We ran r2SCAN meta-GGA on In at the Σ5 (310)[001] symmetric tilt grain boundary in fcc Ir (most stable site, one solute atom per 0.94 nm²) and found that its d$_{min}$(In-Ir) at the In solute is 2.75 Å, its Bader partial charge of the In impurity atom is 1.03 e and its In solute Voronoi volume is 17.9 Å³.